VAl$_{3}$O$_{6}$(100) (P$\bar{1}$) / r2SCAN+U / specific surface energy 1.72 J/m^2
V$_{2}$Cr$_{2}$Tl$_{3}$KF$_{12}$ (P$\bar{4}$m2) / HSE06 hybrid DFT / calculated E$_{g}$ 2.31 eV
Cu2BeSiS4 (I-4) / r2SCAN+rVV10 / formation energy -0.74 eV/atom
Ba$_{3}$CuV$_{4}$P$_{8}$O$_{32}$ (P1) / r2SCAN+U / average volume per atom 13.6 Å3/atom
Be$_{3}$Cu$_{2}$Ni(10$\bar{1}$0) (P$\bar{3}$m1), spin polarization neglected / r2SCAN meta-GGA / specific surface energy 2.22 J/m^2
InAuSe$_{2}$ (I$\bar{4}$2m), start: r²SCAN / GW (G₀W₀@r2SCAN) / calculated E$_{g}$ 2.81 eV
Nb$_{7}$LiO$_{12}$ (P2$_{1}$/c) / r2SCAN meta-GGA / shear modulus 60 GPa / E-modulus 160 GPa
RbW2O6 (Pmma), (301) surface / r2SCAN meta-GGA / specific surface energy 0.88 J/m^2